Calculated properties

Within r2SCAN meta-GGA, Ag1 Cu1 Fr1 Po2 in I-4m2, no. 119 is found to have an electronic density of states near the Fermi level (within about 0.2 eV) of 0.434 states/eV per atom.
Within HISS, Ni1 Ru1 in Pmmn, no. 59 is found to have an electronic density of states near the Fermi level (within about 0.2 eV) of 0.660 states/eV per atom and an avg. Fermi velocity v_F of 5.214 10⁵ m/s.
Within HISS, As2 In5 P1 Sb2 in C2/m, no. 12 (+2.25% shear strain between [001] and [010]) is found to have an electronic density of states near the Fermi level (within about 0.2 eV) of 0.339 states/eV per atom, an energy difference ΔE with respect to the unstrained lattice of 0.946 meV atom⁻¹ and a shear stress component of 0.567 GPa.
Ir1 La1 P2 Ru1 in I-4m2, no. 119 was studied in vdW-DF2, where its electronic density of states near the Fermi level (within about 0.2 eV) equals 0.478 states/eV per atom.
Within MS2, Ge2 Y1 in P6/mmm, no. 191 is found to have an electronic density of states near the Fermi level (within about 0.2 eV) of 0.458 states/eV per atom and an avg. Fermi velocity v_F of 7.090 10⁵ m/s.
Ca1 Ga2 Li2 Sc1 in P-3m1, no. 164 (+3% biaxial strain in the (0001) plane) was studied in DFT (PBEsol), where its electronic density of states near the Fermi level (within about 0.2 eV) equals 0.656 states/eV per atom, its energy difference ΔE with respect to the unstrained lattice equals 12.25 meV atom⁻¹ and its mean in-plane normal stress in the tension-positive convention equals 3.026 GPa.
YMn2Ga2C in P4/mmm was studied in PBEsol+SOC, where its electronic density of states near the Fermi level (within about 0.2 eV) equals 0.633 states/eV per atom, its max. atomic spin moment m_s equals 1.184 μ_B and its largest orbital moment magnitude on any atom equals 0.013 μ_B.
Within DFT (PBEsol), hcp Cd (-0.75% uniaxial strain along [11-20]) is found to have an electronic density of states near the Fermi level (within about 0.2 eV) of 0.285 states/eV per atom, a directionally averaged bare plasma frequency of 8.112 eV, an energy difference ΔE with respect to the unstrained lattice of 0.250 meV atom⁻¹ and a uniaxial tensile stress (negative in compression) of -0.372 GPa.
Within rVV10, HfPt2Se5Te in P3m1 (-2.4% biaxial strain in the (0001) plane) is found to have an electronic density of states near the Fermi level (within about 0.2 eV) of 0.134 states/eV per atom, an energy difference ΔE with respect to the unstrained lattice of 11.62 meV atom⁻¹ and a mean in-plane normal stress in the tension-positive convention of -3.199 GPa.
Within r2SCAN+D3(BJ)-ATM, Ti3ZnC in P63/mmc is found to have an electronic density of states near the Fermi level (within about 0.2 eV) of 0.729 states/eV per atom.
C1 Ge1 Si2 in Pmn2_1, no. 31 (+1.2% uniaxial strain along [010]) was studied in GFN1-xTB (tight binding), where its electronic density of states near the Fermi level (within about 0.2 eV) equals 0.091 states/eV per atom, its energy difference ΔE with respect to the unstrained lattice equals 1.509 meV atom⁻¹ and its uniaxial tensile stress (negative in compression) equals 2.248 GPa.
In6 Zr1 in Fm-3m, no. 225 was studied in r2SCAN meta-GGA, where its electronic density of states near the Fermi level (within about 0.2 eV) equals 0.497 states/eV per atom.